First-principles data

| compound | symmetry | case | theory | remark | surface energy γ [J m⁻²] |
|---|---|---|---|---|---|
| galena (lead monosulfide) | - | (001) slab, 12.0-Å-thick slab | r²SCAN | - | 0.20 |
| CuPt-ordered In<sub>0.5</sub>Ga<sub>0.5</sub>P | R3m | (11-20) slab, 6.0-Å-thick slab | r²SCAN | doubtful: it includes the strain energy of another functional's geometry | 0.80 |
| GaAlAsSb | P3m1 | (11-20) surface, 8.4 Å film | GGA-PBEsol | doubtful: it includes the strain energy of another functional's geometry | 0.54 |
| AsCd<sub>2</sub>Cl | R3m | (11-20) slab, 6.6-Å-thick slab | PBE+D3(BJ) | doubtful: it includes the strain energy of another functional's geometry | 0.32 |
| δ-hafnium(III) nitride | - | (001) slab, 18.2-Å-thick slab | GGA-PBEsol | doubtful: it includes the strain energy of another functional's geometry | 1.71 |
| Mg2Sn2As3 | R3m | (11-20) surface, 8.1 Å film | r²SCAN | doubtful: it includes the strain energy of another functional's geometry | 0.48 |
| copper aluminum gallium oxide Cu<sub>2</sub>AlGaO<sub>4</sub> | P-3m1 | (11-20) slab, 7.4-Å-thick slab | PET-OMat-S+D3(BJ) (machine-learned potential) | - | 1.49 |
| iron diboride | Pnma | (100) slab, 9.6-Å-thick slab | LAK | doubtful: it includes the strain energy of another functional's geometry | 2.56 |
| YTaSi2 | Pmc21 | (010) surface, 10.6 Å film | GGA-PBE | doubtful: it includes the strain energy of another functional's geometry | 1.50 |
| LaCuOSe | P4/nmm | (100) surface, 6.1 Å film | GGA-PBE | - | 0.69 |
| B<sub>2</sub>NP | R3m | (11-20) slab, 8.7-Å-thick slab | GGA-PBEsol | - | 0.61 |
| LiAg | R-3m | (10-10) surface, 4.2 Å film | PET-OMAD-S (machine-learned potential) | - | 0.86 |
| ScGa3C3 | P-6m2 | (11-20) surface, 5.1 Å film | r²SCAN | - | 0.78 |
| tantalum molybdenum carbide TaMoC<sub>2</sub> | P-6m2 | (11-20) slab, 8.9-Å-thick slab | r²SCAN | - | 3.06 |
| L12 Ag3Mg | Pm-3m | (111) surface, 9.6 Å film | EAM (force field) | - | 0.74 |
| titanium orthosilicate | Cmmm | (100) slab, 6.2-Å-thick slab | SevenNet-0 (machine-learned potential) | - | 0.38 |